compound, case, method, remark, electric quadrupole coupling constant C_Q of the O-17 nucleus [MHz]
amorphous In-Ga-Zn oxide (In:Ga:Zn = 1:3:6), "O atom (bonded to 1 Ga and 3 Zn at 1.84 to 2.26 Å), defect-free, quenched sample 1", r2SCAN with semicore states, "such values missed their lab check; a learned potential made the glass; the sign means little, as η is near 1", 3.99